Computed values

r2SCAN+rVV10 predicts that orthorhombic IrYTe4 (space group Pnma) has a net magnetic moment μ of 0.00 μ_B/atom. r2SCAN meta-GGA gives cubic AuCu3H (space group Pm-3m) a net magnetic moment μ of 0.00 μ_B/atom. r2SCAN+rVV10 predicts that MgAl3As3Te (space group P3m1) has a net magnetic moment μ of 0.00 μ_B/atom. r2SCAN meta-GGA gives hexagonal Pb4Pt3Pd (space group P-62m) a net magnetic moment μ of 0.00 μ_B/atom. r2SCAN meta-GGA gives trigonal Zr9Be8PbSi8Bi (space group P3m1) a net magnetic moment μ of 0.00 μ_B/atom. r2SCAN+rVV10 predicts that rhombohedral BPS3 (space group R-3) has a net magnetic moment μ of 0.00 μ_B/atom. HSEsol predicts that Mg16CuGe16Sb31 (space group P2) has a net magnetic moment μ of 0.00 μ_B/atom. r2SCAN meta-GGA gives hexagonal SnTa6C5 (space group P63/mmc) a net magnetic moment μ of 0.00 μ_B/atom. r2SCAN meta-GGA predicts that Cs2NiAs2 (space group Cmcm) has a net magnetic moment μ of 0.00 μ_B/atom. HSE06 hybrid DFT predicts that Ag2Mg3Cd2I12 (space group P2/m) has a net magnetic moment μ of 0.00 μ_B/atom. r2SCAN meta-GGA predicts that trigonal GaCo9Ta2 (space group P-3m1) has a net magnetic moment μ of 0.66 μ_B/atom. r2SCAN meta-GGA gives orthorhombic Y3BaSi4 (space group Pmmn) a net magnetic moment μ of 0.00 μ_B/atom. r2SCAN meta-GGA gives tetragonal InCu2La2 (space group P4/mbm) a net magnetic moment μ of 0.00 μ_B/atom. r2SCAN meta-GGA predicts that zircon-type NbBO4 has a net magnetic moment μ of 0.00 μ_B/atom. r2SCAN meta-GGA predicts that orthorhombic ordered Hf0.5Ti0.5O2 (space group Pmma) has a net magnetic moment μ of 0.00 μ_B/atom. r2SCAN+rVV10 predicts that KNa3Ga4Te8 (space group P2) has a net magnetic moment μ of 0.00 μ_B/atom.